orthorhombic Ge$_{2}$LaTi (space group Cmcm), (001) face, 4.1 Å film | DFT (LDA) | work function φ 3.37 eV
L11 CuPt, (10$\bar{1}$0) face, 3.9 Å film | BLYP | work function φ 5.02 eV
TiNbSi4 (space group F222), (110) surface, 4.2 Å film | DFT-PBE | work function φ 4.09 eV
tetragonal TaSi$_{2}$ (tantalum disilicide) (space group I4/mmm), (001) face, 4.1 Å film | revPBE | work function φ 4.45 eV [measured: TaSi2 (P6222): work function = 4.71 eV (298 K)]
MoReSSe$_{3}$, two-dimensional crystal | DFT-PBE | work function φ 4.30 eV
tetragonal GaZr$_{2}$ (space group I4/mcm), (100) face, 9.9 Å film | DFT-PBEsol | work function φ 3.19 eV
hexagonal CuGeLa (space group P6$_{3}$/mmc), (11$\bar{2}$0) face, 6.4 Å film | DFT-PBE | work function φ 3.25 eV
AuPdSn$_{8}$, film, in (010) orientation,, about 12 Å thick (on the ordered crystal's own axes), with Bi for the outermost Sn | DFT-PBE | work function φ 3.92 eV